Computed values

InGaZnO4 (amorphous, low density, 4.75 g/cm³), Zn atom (bonded to 4 O; 3.81 Å from the defect) at interstitial H (charge -1; as H on metal; nearest metals Zn at 1.6 Å, In at 2.5 Å, Zn at 2.7 Å, Zn at 3.0 Å and In at 3.1 Å) by LAK on r2SCAN geometries (remark: such values missed their lab check; a learned potential made the glass; usually not the lowest form at this charge; includes a lasting rearrangement of the glass) => electric quadrupole interaction constant C_Q(⁶⁷Zn) -17.8 MHz
amorphous In-Zn mixed oxide with a molar In-to-Zn ratio of 1:5, Zn atom (bonded to 4 O; 2.53 Å from the defect) at interstitial H (charge +1; as a hydroxyl; nearest metals Zn at 2.4 Å, Zn at 2.5 Å, Zn at 2.5 Å, Zn at 2.6 Å and Zn at 2.7 Å) by LAK on r2SCAN geometries (remark: such values missed their lab check; a learned potential made the glass; includes a lasting rearrangement of the glass) => electric quadrupole interaction constant C_Q(⁶⁷Zn) -20.3 MHz